DFT results

| formula | symmetry | case | theory | ionization potential [eV] | experiment |
|---|---|---|---|---|---|
| Ge$_2$TeSe(10$\bar{1}$4) slab | #166 | outermost layer Ge$_2$TeSe, subsurface Ge$_2$TeSe, from the bulk band edges | DFT-HSE06 | 4.21 | - |
| thenardite (Na$_2$SO$_4$) | - | (010) face, outermost layer 2 O, subsurface Na, from the bulk band edges | DFT-HSE06 | 8.36 | - |
| MgYb$_2$S$_4$(110) slab | #227 | outermost layer 0.5 S (out of YbS$_2$), subsurface YbMgS$_2$, from the bulk band edges | DFT-r2SCAN | 6.61 | - |
| C40 CrSi2 | P6222 | (10-10) surface, ending in half a plane of Si over Cr, from the bulk band edges | DFT-r2SCAN | 4.48 | - |
| BaTe | Pm-3m | (100) surface, ending in half a plane of Te over Ba, from the bulk band edges | DFT-HSE06 | 5.95 | BaTe (cubic, Fm-3m): ionisation energy = 4.8 eV (298 K, photoelectric threshold) |
| Ta$_2$MnZn$_2$O$_8$(110) slab | #15 | outermost layer Zn (out of ZnO), subsurface O, O (out of ZnO) and Mn, from the bulk band edges | DFT-HSE06 | 6.24 | - |
| Ca$_3$Sr$_2$Sb$_4$(100) slab | #14 | outermost layer Sb, subsurface Sr, from the bulk band edges | r2SCAN+rVV10 | 4.65 | - |
| NiSb$_2$F$_{12}$(001) slab | #2 | outermost layer F, subsurface F, F and Sb, from the bulk band edges | r2SCAN+U+rVV10 | 10.75 | - |
| 57R-SiC(01$\bar{1}$2) slab | - | outermost layer SiC (out of Si$_3$C$_3$), subsurface SiC (out of Si$_4$C$_4$), a half-occupied layer of Si$_4$C$_4$, Si$_4$C$_4$, Si$_3$C$_3$ (out of Si$_4$C$_4$) and Si$_3$C$_3$, from the bulk band edges | DFT-r2SCAN | 6.14 | SiC (phase not stated): ionisation energy = 6.46 eV (p-type; sum of electron affinity and band gap) |
| Sr$_2$NiSe$_3$O$_9$(1$\bar{1}$0) slab | #2 | outermost layer O, subsurface SeO, from the bulk band edges | DFT-HSE06 | 6.80 | - |
| GeVTe6 | C2/m | (20-1) surface, ending in Te over Te and Te, from the bulk band edges | r2SCAN+rVV10 | 4.76 | - |
| Mg$_4$P$_6$ON$_{12}$(110) slab | #217 | outermost layer a half-occupied layer of P, subsurface 2 N, from the bulk band edges | DFT-HSE06 | 7.38 | - |